Calculated properties

r²SCAN gives a pair of substitutional manganese (replacing rhodium) and interstitial oxygen atoms in Rh (Fm-3m, cubic) (108-site cell, d_pair = 4.19 Å, 1 host neighbor in common, CN(O–Rh) = 4) (remark: not checked against measurements) a binding energy (positive if they attract) of 0.056 eV.
B3LYP-D4/C-PCM gives the second intermediate in the aqueous cleavage of the Si-As bond of SiH2(OH)-AsH2 (a cluster model of arsenic-doped silicon) by HF with H3O⁺ (3 further explicit waters, etchant at 1 mol/L, its parts already together, associative path; at this point: adduct) a Si-As distance (bond to the leaving group) of 2.437 Å, a Si-F distance (new bond) of 1.701 Å and an angle between the new bond and the bond to the leaving group of 89 degrees.
ωB97M-V//ωB97X-D3(BJ) predicts that the gas-phase dissociation Pt(MeCp)HMe2⁻ (rearranged) → Pt(MeCp)HMe⁻ + CH3 (remark: not checked against measurements) has a dissociation energy at 0 K of 0.87 eV.
G0W0@ωB97X-D3(BJ)//ωB97X-D3(BJ) predicts that gaseous Mo(iPrCp)2 (name: bis(isopropylcyclopentadienyl)molybdenum) (remark: not checked against measurements) has a binding energy of occupied level 19 (counted from the highest, with levels of like energy grouped) of 14.5 eV, a binding energy of occupied level 20 (counted from the highest, with levels of like energy grouped) of 15.2 eV, a binding energy of occupied level 21 (counted from the highest, with levels of like energy grouped) of 15.5 eV, a binding energy of occupied level 22 (counted from the highest, with levels of like energy grouped) of 16.5 eV, a binding energy of occupied level 23 (counted from the highest, with levels of like energy grouped) of 17.3 eV and a binding energy of occupied level 24 (counted from the highest, with levels of like energy grouped) of 17.8 eV.